According to DD-PBE0 on HSE06 geometries, Ca on Al's site in α-Al2O3 (R-3c) (charge 0, spin 1/2, about C1 symmetry, nucleus: Al with 6 O at 1.80 to 2.15 Å, 1.86 Å from the atom with the most spin) has an e²qQ/h of ²⁷Al of -6.48 MHz and a local spin population from Voronoi analysis of -0.008 electrons.